Calculated properties

Compound & Space group & Case & Functional & Remark & Mean atomic volume [Å3/atom] \\
\hline
MgRbAsBrCl5 & #1 & - & r2SCAN+SOC & - & 30.7 \\
HfSn2Se6 & R-3 & +1.2% uniaxial strain along [11-20] & rev-vdW-DF2 & - & 26.6 \\
zinc metagermanate & #38 & - & DFT-PBEsol & - & 14.3 \\
BeInAlSe2S2 & C2 & - & DFT (LDA) & - & 21.4 \\
GaSbNP & P3m1 & - & DFT-r2SCAN & - & 19.0 \\
BSi2P & I-42d & +2.4% uniaxial strain along [100] & PET-MAD-S 1.6+D3(BJ) (machine-learned potential) & - & 15.1 \\
NbIO4F2 & #1 & - & rVV10 & - & 15.0 \\
Cd3ZnTe3S & Pmm2 & -1% uniaxial strain along [001] & DFT-PBEsol & - & 29.8 \\
CuAlBaAs2 & #119 & - & DFT-r2SCAN & - & 22.1 \\
Au2Fe2La3 & #12 & - & DFT-HSE06 & doubtful: a missing or small moment may come from starting with too little spin, or none & 23.8 \\
CuNiAl & #99 & - & DFT-r2SCAN & - & 11.9 \\
AlGaIn2P4 & #82 & - & DFT-r2SCAN & - & 22.9 \\